First-principles data

rev-vdW-DF2 gives iron aluminate [Fd-3m] (remark: in its own antiferromagnetic order) a total magnetic moment per atom of 0.00 μB per atom.

HSE06+D3 gives Ni2Mo3O8 [P63mc] (remark: D3 may have made this false; in its own antiferromagnetic order) a total magnetic moment per atom of 0.00 μB per atom.

optB86b-vdW gives alpha-nickel(II) sulfide a total magnetic moment per atom of 0.00 μB per atom.

PBE gives LiNiPO4 [Pnma] (remark: in its own antiferromagnetic order) a total magnetic moment per atom of 0.00 μB per atom.

vdW-DF-cx gives Fe4O5 [Cmcm] (remark: in its own antiferromagnetic order) a total magnetic moment per atom of 0.00 μB per atom.

PBEsol gives dicalcium cuprate [Immm] (remark: in its own antiferromagnetic order) a total magnetic moment per atom of 0.00 μB per atom.

revTPSS gives Bi2Fe4O9 [Pbam] (remark: in its own antiferromagnetic order) a total magnetic moment per atom of 0.00 μB per atom.

vdW-DF2 gives Nb5Ge3 [I4/mcm] a total magnetic moment per atom of 0.00 μB per atom.

revPBE+D3 predicts that C-type gadolinium oxide has a total magnetic moment per atom of 0.00 μB per atom.

HSE06 gives 1T-TiTe2 [P-3m1] a total magnetic moment per atom of 0.00 μB per atom.

B3LYP gives Ce3Al [P63/mmc] a total magnetic moment per atom of 0.98 μB per atom.

r²SCAN+rVV10 predicts that L21 Co2TiAl (remark: in its own antiferromagnetic order) has a total magnetic moment per atom of 0.00 μB per atom. When it is measured, the saturation moment per atom is 0.175 μB (L2_1).